First-principles data

| Formula | Symmetry | Functional | Rise of the phonon-limited resistivity with temperature at 300 K [% per K] |
|---|---|---|---|
| Al1 Ge1 Sc1 | Cmcm | PBEsol | 0.38 |
| Ag3 In2 Li3 | R3m | PBEsol | 0.35 |